DFT results

DFT-r2SCAN predicts that rhombohedral F₆LaRh (space group R-3, no. 148) (remark: doubtful: it relaxed to a cell whose proportions differ from the given one's by over 8%) has a lowest optical phonon at the zone centre (negative if imaginary) of 112.0 cm⁻¹, a mean electronic relative permittivity of 2.660 and a long-wavelength refractive index (mean over directions) of 1.631.
MACE-MPA-0 (machine-learned potential) predicts that rhombohedral AgBr₂Li₄N (space group R-3m, no. 166) has a lowest optical phonon at the zone centre (negative if imaginary) of 32.63 cm⁻¹.
DFT-r2SCAN predicts that CsReCl6 (space group R-3) has a lowest optical phonon at the zone centre (negative if imaginary) of 46.73 cm⁻¹.
PET-MAD-S 1.6 (machine-learned potential) predicts that monoclinic AlCdCuS₃ (space group Cm, no. 8) has a lowest optical phonon at the zone centre (negative if imaginary) of 57.04 cm⁻¹, a mean lattice thermal conductivity at 300 K of 4.224 W/(m K) and a mean lattice thermal conductivity at 300 K with a single isotope of each element of 4.264 W/(m K).